{"compound": "(001) face of silicon (2×1 structure, rest of the surface covered with H)", "system": "band of the Si-C stretch of CH3 bonded to Si (mixed with the wag of SiH2 bonded to C and Ge; one mode per cell) at the reacting site after the step SiH3CH3(g) → SiH2CH3* + H* (at the two atoms of one dimer (bare Ge and bare Ge)), 2.4 nm² cell", "method": "r2SCAN+rVV10", "remark": "not checked against measurements; this method's intensities are noisy on Si and Ge, and weak ones by twofold or more; the product may have lower forms", "infrared intensity (per cell, field normal to the surface) [km/mol]": 13}
{"compound": "α-cristobalite SiO2(101) surface with 4.9 single silanol groups per nm²", "system": "band of the umbrella of CH3 bonded to N (4 modes per cell) at the reacting site before the step O-Hf(C5H5)(NMe2)2* → O-HfH(C5H5)(NMe2)* + MeN=CH2 (earlier: HfCp(NMe2)3 binds at O-H and loses NMe2 as HNMe2), 1.6 nm² cell", "method": "PBEsol", "remark": "not checked against measurements", "infrared intensity (per cell, field normal to the surface) [km/mol]": 9.8}